Computed values

| Compound | Space group | System | Theory | Remark | Result |
|---|---|---|---|---|---|
| rhombohedral ordered Sc0.6In0.4N | R-3m | ε_biax = +2.4% in the (0001) plane | PET-OMAD-S (machine-learned potential) | - | ΔE vs. the undeformed cell 17.04 meV atom⁻¹; avg. in-plane stress (+ = tension) 9.424 GPa |
| orthorhombic ordered CuMnP0.25As0.75 | Amm2 | ε_biax = -1% in the (001) plane | MACE-MPA-0 (machine-learned potential) | not the ground state | ΔE vs. the undeformed cell 0.693 meV atom⁻¹; avg. in-plane stress (+ = tension) -0.820 GPa |
| rhombohedral Rb4Au7Sn2 | R-3m | ε_biax = +2.25% in the (11-20) plane | PET-OMAD-S (machine-learned potential) | - | ΔE vs. the undeformed cell 4.480 meV atom⁻¹; avg. in-plane stress (+ = tension) 1.083 GPa |
| SnSiO4 | Cc | +2.4% uniaxial strain along [010], other dimensions held | r2SCAN meta-GGA | - | ΔE vs. the undeformed cell 1.185 meV atom⁻¹; tension-positive uniaxial stress 1.328 GPa |
| trigonal Ca2PbF6 | P-3m1 | +1% biaxial strain in (11-20), no Poisson relaxation | SevenNet-0 (machine-learned potential) | - | ΔE vs. the undeformed cell 1.461 meV atom⁻¹; avg. in-plane stress (+ = tension) 1.497 GPa |
| B20 CoSi | P213 | ε_biax = +2.4% in the (111) plane | r2SCAN meta-GGA | - | ΔE vs. the undeformed cell 16.65 meV atom⁻¹; avg. in-plane stress (+ = tension) 10.31 GPa |
| orthorhombic SiC | Imm2 | ε_biax = -4.5% in the (001) plane | DFT (PBE) | - | ΔE vs. the undeformed cell 55.56 meV atom⁻¹; avg. in-plane stress (+ = tension) -18.17 GPa |
| Al4Te2SeS | P3m1 | +3% biaxial strain in the (0001) plane | r²SCAN+D4 | - | ΔE vs. the undeformed cell 15.41 meV atom⁻¹; avg. in-plane stress (+ = tension) 2.886 GPa |
| hexagonal ordered Ta0.4Nb0.6N | P-6m2 | ε_biax = +2.4% in the (0001) plane | SevenNet-l3i5 (machine-learned potential) | - | ΔE vs. the undeformed cell 27.62 meV atom⁻¹; avg. in-plane stress (+ = tension) 15.90 GPa |
| rhombohedral TaVCSi | R3m | ε_biax = +2.25% in the (0001) plane | MACE-MPA-0 (machine-learned potential) | - | ΔE vs. the undeformed cell 10.31 meV atom⁻¹; avg. in-plane stress (+ = tension) 5.636 GPa |
| SnTe | - | 2D sheet, uniaxial strain εyy = -1.5%, y in-plane and ⊥ shortest lattice vector | DFT (PBE) | - | ΔE vs. the undeformed cell 1.277 meV atom⁻¹; uniaxial membrane stress (negative in compression) -0.485 N/m |
| monoclinic ordered MoAs0.75P0.25 | C2 | ε_biax = +1% in the (100) plane | PET-OMat-S (machine-learned potential) | - | ΔE vs. the undeformed cell 3.506 meV atom⁻¹; avg. in-plane stress (+ = tension) 3.485 GPa |
| orthorhombic Pb2Si | Imm2 | under uniaxial strain of +0.75% in the [100] direction | MACE-MPA-0 (machine-learned potential) | - | ΔE vs. the undeformed cell 0.141 meV atom⁻¹; tension-positive uniaxial stress 0.183 GPa |
| cubic ordered AlSb0.75P0.25 | P-43m | ε_biax = -3% in the (001) plane | PET-OMat-S+D3(BJ) (machine-learned potential) | - | ΔE vs. the undeformed cell 13.65 meV atom⁻¹; avg. in-plane stress (+ = tension) -2.828 GPa |
| tetragonal Ga4Al2P3Sb3 | P-4m2 | under uniaxial strain of -2.4% in the [110] direction | DFT (PBE) | - | ΔE vs. the undeformed cell 3.156 meV atom⁻¹; tension-positive uniaxial stress -1.590 GPa |
| trigonal CoNi2Si6 | P-3m1 | ε_biax = -0.5% in the (0001) plane | GFN1-xTB (tight binding) | - | ΔE vs. the undeformed cell 0.412 meV atom⁻¹; avg. in-plane stress (+ = tension) -0.977 GPa |